According to PET-OMat-S (machine-learned potential), orthorhombic AuIn4 [No. 68] has an enthalpy of formation of -0.13 eV atom⁻¹.
According to PBEsol, an orthorhombic TiGeSi(100) slab [No. 43] (3.7 Å film) has a work function of 3.99 eV.
According to r2SCAN, P substituting for S (site 2 of 5) in a sheet of Hf2Zr3S10 (1 in 20) has a ΔE_sub of 3.12 eV.
According to PBE, a neutral C vacancy (VC) (site 3 of 3) in rhombohedral Ta8C5 [No. 166] (26-atom cell, Ta-rich) has a defect formation energy of 0.12 eV.